First-principles data

When the formation of AlH$_2$* and CH$_3$CH(CH$_3$)O* from AlH$_2$(CH$_3$CH(CH$_3$)O)* on the Al$_3$Ti(110) surface terminated by Al atoms is calculated with harmonic transition-state theory on RPBE//rev-vdW-DF2, the base-10 logarithm of the forward reaction rate constant in s⁻¹ at 200 °C is 7.2, the base-10 logarithm of the forward reaction rate constant in s⁻¹ at 300 °C is 8.1, the base-10 logarithm of the forward reaction rate constant in s⁻¹ at 400 °C is 8.8, the log10 of the site-normalized backward rate constant in s⁻¹ at unit coverages, 300 °C is 11.4 and the log10 of the reactive sticking coefficient at 300 °C is 0.0. When an isolated pair of neutral Rh and W atoms (lowest electronic state found, positive if the W end is positive) is calculated with scalar-relativistic r²SCAN, the dipole moment μ at an interatomic distance of 0.9 Å is 1.47 D, the dipole moment μ at an interatomic distance of 1 Å is 1.42 D, the dipole moment μ at an interatomic distance of 1.1 Å is 1.00 D, the dipole moment μ at an interatomic distance of 1.2 Å is 0.59 D, the dipole moment μ at an interatomic distance of 1.3 Å is 0.47 D and the dipole moment μ at an interatomic distance of 1.4 Å is 0.52 D. We ran r²SCAN on an In atom (bonded to 4 O and 1 H; to 5 O without the defect; 1.90 Å from the defect) at an O vacancy holding one H (charge -1; as H on metal; the missing O was bonded to 1 In and 2 Ga; nearest metals Ga at 1.6 Å, In at 2.1 Å, Ga at 2.5 Å, Zn at 3.4 Å and In at 3.5 Å) in a-InGaZnO$_4$ at a low density of 5.53 g/cm³ (remark: not checked against measurements; a learned potential made the glass; metals trap two of the electrons, and in HSE06 such forms are almost never as stable as charge +1; includes a lasting rearrangement of the glass; without the cell's charged background, about 0.2 eV higher per unit of positive charge; with the core hole its sign may differ) and found that its initial-state ΔBE(In 1s) vs. the In mean in the defect-free film is 0.14 eV and its In 1s binding energy shift without final-state effects, relative to the same atom in the absence of the defect is -0.26 eV. We ran transition-state theory on RPBE//r²SCAN+rVV10 on the reaction SiH2Cl* → SiHCl* + H* (decomposition of an adsorbed fragment; the group's H moves to a surface Si atom that is three or more bonds from its site, and its Si atom bonds to a surface Si atom that is two bonds from its site) at the two atoms of one dimer (Si-SiH2Cl and Ge-Cl) on otherwise clean Si(001)-(2×1) surface (2.36 nm² supercell) (remark: r2SCAN+rVV10 missed its lab check on barriers; a bare dimer is flat rather than buckled in some state; a spin crossing wasn't calculated; its electronic state is in doubt) and found that its base-10 logarithm of the barrier-crossing rate constant in s⁻¹ at 400 °C is 4.9, its base-10 logarithm of the barrier-crossing rate constant in s⁻¹ at 600 °C is 6.8, its base-10 logarithm of the barrier-crossing rate constant in s⁻¹ at 800 °C is 7.9 and its base-10 logarithm of the barrier-crossing rate constant in s⁻¹ at 1000 °C is 8.7.